First-principles data

Compound, Space group, Case, Method, Theoretical energy band gap [eV]
hexagonal Ca₃PtAl₃Sn₂(101̄0) surface, #189, 12.5 Å film, r2SCAN+SOC, 0.00
tetragonal Ag₅Ga₄, #139, -, MS1, 0.00